- InTa4C2As (space group P-6m2): r²SCAN a-axis lattice constant 3.250 Å, c 13.04 Å
- In2Cu2Sb (space group C2/m): PBEsol a-axis lattice constant 9.280 Å, b-axis length 3.845 Å, c 6.132 Å, calculated density 7.880 g/cm3, average nearest-neighbor distance 2.561 Å, angle between the a and c axes of the conventional cell 112.8 degrees